Sc on the Al site at the Σ5 (310)[001] symmetric tilt grain boundary of L1_2 Al₃Sc, solute coverage of 0.95 nm⁻² by PBEsol + Landauer transport (remark: the same calculation in r2SCAN missed its lab check on pure metals' clean boundaries; may not be converged) => solute-induced increase in specific grain boundary resistance 0.12 fΩ m², RA 1.88 fΩ m², mean electron reflectivity 52.2 %, specific Landauer conductance (per unit area) 0.2776 ×10¹⁵ S/m²
gaseous Fe(CO)3(NH3)⁻, doublet, anion of: amminetricarbonyliron by ωB97X-D3(BJ) => highest CO ligand spin population (Hirshfeld) -0.07, spin population on the ammine ligand from Hirshfeld analysis 0.03
bromine–tin neutral-atom pair in isolation, lowest-energy state found, classical scattering from the repulsive branch, as a function of c.m. collision energy by scalar-relativistic Hartree-Fock (remark: not checked against measurements) => cross section for momentum transfer at an energy of 100 eV 5.05 Å², cross section for momentum transfer at an energy of 300 eV 3.15 Å², cross section for momentum transfer at an energy of 1000 eV 1.76 Å², cross section for momentum transfer at an energy of 3000 eV 0.914 Å²
amorphous In-Zn oxide (In:Zn = 5:1), In atom (with a share of the trapped electrons; neighbours O at 2.19, 2.20, 2.27, 2.40 and 2.57 Å; nearest metal In at 2.99 Å; 1.76 Å from the defect) at an O vacancy (charge 0; the missing O was bonded to 4 In; nearest metals In at 1.8 Å, In at 2.0 Å, In at 2.8 Å, In at 2.8 Å and In at 3.7 Å) by DFT (r2SCAN) (remark: such values missed their lab check, which had only other elements; a learned potential made the glass; the structure isn't a minimum in HSE06; it may ionize in a larger cell; includes a lasting rearrangement of the glass) => ¹¹⁵In nuclear quadrupole coupling constant (C_Q) 196 MHz, electric field gradient asymmetry parameter 0.65
amorphous In-Ga-Zn oxide (In:Ga:Zn = 2:3:1), O atom (neighbours Ga at 1.87 Å (which has 5 O), Ga at 1.87 Å (4 O), In at 2.14 Å (6 O); 2.33 Å from the defect) at interstitial H (charge -1; as H on metal; nearest metals In at 1.8 Å, Ga at 1.8 Å, Zn at 2.8 Å, Ga at 3.0 Å and In at 3.1 Å) by HSE06 ΔSCF on r2SCAN geometries (remark: not checked against measurements; a learned potential made the glass; usually not the lowest form at this charge; without the cell's charged background, about 0.2 eV higher per unit of positive charge) => EB(O 1s) − ⟨EB(O 1s, defect-free film)⟩ -0.56 eV
Si adatom on the FeB-type TiSi(010) surface with mixed Si/Ti termination, unreconstructed surface by r2SCAN + transition-state theory with r2SCAN vibrations (remark: this method missed its lab check on pure metals' adatoms; this ideal face wouldn't be stable in equilibrium) => log10 of the single-defect diffusivity in the [001] direction in cm² s⁻¹ at 300 °C -17.6
Ru(0001), with a quarter layer of O in hcp hollows (2×2), C atom (bonded to 3 H, and to 3 Ru of the surface) of intact adsorbed CH3, coverage 0.99 per nm² by r2SCAN on r2SCAN+rVV10 geometries => Bader atomic charge q(C) in the electronic ground state -0.43 e, C Bader charge (core-hole state, incl. hole charge) -1.17 e, Bader electrons gained by the adsorbate upon core-hole creation (overestimates the charge transfer) 0.68
the aqueous conversion of [Hg(NH3)(OH)(H2O)2]⁺ (distorted seesaw, singlet) to [Hg(NH3)(OH)(H2O)]⁺ (T-shaped, singlet), balanced by liquid water by PBE0-D3(BJ)/SMD//B3LYP-D4 with no outer waters (remark: not checked against measurements) => standard Gibbs free energy change at 25 °C -6.0 kJ/mol
β-silicon nitride, substitutional germanium on the silicon site, charge state -2, off-site Ge (interstitial–vacancy-like), free-carrier scattering neglected, directionally averaged by r2SCAN + T-matrix and Boltzmann transport (remark: this method missed its lab check on dopants that give free carriers; the defect's scattering is probably a little low; may not be converged in the phonon mesh; this method makes the pure crystal's conductivity far too high; a defect's relative effect may be much too large) => defect concentration at which κ_latt(300 K) is 10% below its defect-free value 3.2e+18 per cm³, defect concentration at which κ_latt(300 K) is 50% below its defect-free value 5.1e+19 per cm³
molecule of N₂H₄ in an aqueous environment, singlet; ligand, in any protonation state: hydrazine by B3LYP-D4/C-PCM with 12 explicit outer waters => avg. no. of H-bonds donated to outer H₂O 0.3, average hydrogen-bond number ⟨NHB⟩ (donor: outer waters, acceptor: solute) 2
reactant complex (RC) for the addition reaction WOF₄ + SiH₂Cl₂ → W(SiH₂ClO)ClF₄ in the gas phase, in the singlet electronic state by ωB97X-D3(BJ) => Si-Cl internuclear distance for the bond broken in going from reactants to products 2.08 angstrom, Mayer bond order of the Si–Cl bond broken in the reaction 1.00, r(W–Cl) for the bond made in the reaction 2.89 angstrom, Mayer bond order of the W–Cl bond formed in the reaction 0.22, r(Si–O) for the bond made in the reaction 5.32 angstrom, Mayer bond order of the Si–O bond formed in the reaction 0.00
reaction WH₂F(g) + e⁻ → WHF⁺(g) + H(g) + 2e⁻ by r2SCAN-D4//ωB97X-D3(BJ) (remark: not checked against measurements) => 0 K thermochemical limit for the reaction 11.35 eV
Gd-doped m-HfO₂ (P21/c), 12.5 cat% Gd, with 3.12% compensating O vacancies, polar-phase (001) in-plane lattice, ε∥ = +2%, this phase in its lowest-energy epitaxial orientation, single quasirandom Hf₂₈Gd₄O₆₂ supercell by r2SCAN+rVV10 (remark: not checked against measurements) => smallest of the three pseudocubic lattice parameters 5.157 angstrom, median of the three pseudocubic lattice parameters 5.166 angstrom, longest pseudocubic axis 5.361 angstrom
amorphous HfO₂ film on amorphous In₃GaZn₂O₈, Zn atom (bonded to 3 O at 1.84 to 2.07 Å and 1 N at 1.92 Å; bonded to the added N; 1.9 Å into the amorphous In3GaZn2O8 from the interface) at N on O's site with added H (charge +3; spin moment 1 μB; 1.8 Å into the amorphous In3GaZn2O8 from the interface) in a stack by PBEsol ΔSCF on HSE06 geometries (remark: atoms' shifts narrowly missed their lab check; one small model of the interface; the mean of any spin-split line; includes a wider rearrangement of the stack; atoms move off their sites; a lower structure may be missing) => Zn 2p core-electron binding energy shift (ΔCEBE), zeroed at the interior average of the amorphous In₃GaZn₂O₈ film without the defect 0.21 eV
amorphous indium-gallium oxide (2:1 In:Ga), O atom (bonded to 3 In and 1 Ga; 3.42 Å from the defect) at an O vacancy (charge 0; the missing O was bonded to 1 In and 2 Ga; nearest metals Ga at 2.0 Å, In at 2.1 Å, Ga at 2.3 Å, In at 2.4 Å and In at 3.2 Å) by DFT (r2SCAN) (remark: such values missed their lab check; a learned potential made the glass) => ¹⁷O C_Q 1.61 MHz, electric field gradient asymmetry parameter 0.81
amorphous oxide with a metal composition of In:Ga:Zn = 1:1:2, In atom (bonded to 3 O and 1 H; to 4 O without the defect; 1.80 Å from the defect) at an O vacancy holding two H (charge +2; as one H on metal and a hydroxyl; the missing O was bonded to 1 In, 1 Ga and 2 Zn; nearest metals In at 2.0 Å, Zn at 2.2 Å, Zn at 2.4 Å, Ga at 2.6 Å and Zn at 3.5 Å) by DFT (r2SCAN) (remark: not checked against measurements; a learned potential made the glass; includes a lasting rearrangement of the glass; without the cell's charged background, about 0.2 eV higher per unit of positive charge; with the core hole its sign may differ) => In 1s binding energy shift in the initial-state approximation, relative to the In mean in the pristine film 0.76 eV, initial-state In 1s core-level binding energy shift relative to the same atom in the defect-free structure 0.29 eV